Calculated properties

gaseous ZnH(NEt2) by PBE0-D3(BJ) => molecular dipole moment 0.70 D, E_HOMO -5.70 eV, calculated ΔE_HOMO-LUMO 5.45 eV, ZPE 379.2 kJ mol⁻¹, standard absolute molar entropy, 298 K 377 J/(mol K), harmonic frequency of the mode with the highest IR intensity 2947 cm-1
gaseous Ta(O)H2, name: dihydridooxotantalum by ωB97M-V without VV10//ωB97X-D3(BJ) => electric dipole moment 3.54 D
an isolated pair of neutral F and Re atoms, lowest electronic state found, positive if the Re end is positive by scalar-relativistic r2SCAN => dipole moment at a separation of 0.5 Å -1.83 D, dipole moment at a separation of 0.6 Å -2.71 D, dipole moment at a separation of 0.7 Å -4.65 D, dipole moment at a separation of 0.8 Å -4.72 D, dipole moment at a separation of 0.9 Å -4.20 D, dipole moment at a separation of 1 Å -3.38 D
an isolated pair of neutral Ar and Br atoms, lowest electronic state found, positive if the Br end is positive by scalar-relativistic r2SCAN => dipole moment at a separation of 1.1 Å 0.16 D, dipole moment at a separation of 1.2 Å 0.06 D, dipole moment at a separation of 1.3 Å 0.16 D, dipole moment at a separation of 1.4 Å 0.52 D, dipole moment at a separation of 1.5 Å 1.09 D, dipole moment at a separation of 1.6 Å -1.24 D
gaseous Zr(C13H15)(C7H7) (C13H15 has SMILES CC(C)(C)[c-]1ccc2ccccc21, C7H7 has SMILES C1=CC=C[CH-]C=C1), from the crystal with space group P21/c, 4 formula units per primitive cell by rev-vdW-DF2 => electric dipole moment 2.32 D, d_avg(Zr–C) 2.420 Å
an isolated pair of neutral Li and Bi atoms, lowest electronic state found, positive if the Bi end is positive by scalar-relativistic r2SCAN => dipole moment at a separation of 0.4 Å -0.27 D, dipole moment at a separation of 0.45 Å -0.28 D, dipole moment at a separation of 0.5 Å -0.39 D, dipole moment at a separation of 0.6 Å -1.14 D, dipole moment at a separation of 0.7 Å -1.97 D, dipole moment at a separation of 0.8 Å -1.93 D
gaseous CO by ωB97X-D3(BJ) => electric dipole moment 0.09 D
gaseous Zn4(C4H10NO)3(OMe)(Me)4 (C4H10NO has SMILES CCN([O-])CC), from the crystal with space group R3, 1 formula unit per primitive cell by rev-vdW-DF2 => electric dipole moment 0.87 D, harmonic wavenumber of the lowest-frequency vibrational mode 39 cm-1, d_avg(Zn–O) 2.085 Å, d_avg(Zn–C) 1.966 Å, d_avg(Zn–N) 2.117 Å
gaseous In(SiH3)3 by PBE0-D3(BJ) => molecular dipole moment 0.05 D, E_HOMO -7.05 eV, calculated ΔE_HOMO-LUMO 4.51 eV, ZPE 188.9 kJ mol⁻¹, standard absolute molar entropy, 298 K 435 J/(mol K), harmonic frequency of the mode with the highest IR intensity 829 cm-1
gaseous Nb(OEt)2, name: diethoxoniobium by ωB97M-V without VV10//ωB97X-D3(BJ) => electric dipole moment 0.24 D
gaseous Ta(NtBu)Me3 by PBE0-D3(BJ) => molecular dipole moment 0.47 D, E_HOMO -6.93 eV, calculated ΔE_HOMO-LUMO 6.19 eV, ZPE 602.6 kJ mol⁻¹, standard absolute molar entropy, 298 K 518 J/(mol K), harmonic frequency of the mode with the highest IR intensity 1355 cm-1
gaseous ClNO2, name: nitryl chloride by ωB97M-V without VV10//ωB97X-D3(BJ) => electric dipole moment 0.82 D